Task: estimate the r2SCAN+rVV10 result for the band of the bend of OH bonded to Hf and Si (mixed with the Si-O stretch of O bonded to Hf and Si; the higher in wavenumber of 2 such; one mode per cell) at the reacting site after the step (O)2HfCl2* + H2O → (O)2HfCl(OH)* + HCl (earlier: HfCl4 binds at O-H and loses Cl as HCl, then the grafted group loses Cl as HCl to another O-H) on a-SiO₂ with 4.1 surface OH sites per nm² (cell area 1.5 nm²) (remark: not checked against measurements; one small patch, and a learned potential made the glass; the product may have lower forms).
Answer: absolute IR intensity A per cell (E-field perpendicular to the surface) 5.2 km/mol